Task: estimate the TPSSh result for Rb4AgI5 in Immm (on the lattice of Rb4KI5).
Answer: calculated minimum direct band gap 3.150 eV

Task: estimate the HSE06 result for CaMgS2 in Pmmn.
Answer: calculated minimum direct band gap 3.002 eV

Q: What does r2SCAN+D3(BJ) give for ordered TiSe1.25S0.75 in Pm (same cell size and shape as Hf4Se5S3)?
A: The calculated minimum direct band gap is 0.432 eV.

Q: What does GAM give for Mg3STe2 in P3m1?
A: The calculated minimum direct band gap is 1.676 eV.

Q: What does B3PW91 give for In2Al4As5Sb in P3m1?
A: The calculated minimum direct band gap is 1.446 eV.

Q: What does HSE06+D3 give for PbH3Cl in Cmc21 (at 1 GPa)?
A: The calculated minimum direct band gap is 4.844 eV.

Task: estimate the HSE06+D3(BJ) result for CBr4N2S3 in Pna21 (at 3 gigapascals).
Answer: calculated minimum direct band gap 2.123 eV and harmonic mean of the directional hole effective masses 1.897 m_e

In experiments on unstrained InSe (rhombohedral, R3m), the smallest direct gap is 1.35 eV.
Q: What does MVS give for InSe in I4/mmm ((110) in-plane biaxial strain of -1%)?
A: The calculated minimum direct band gap is 1.889 eV.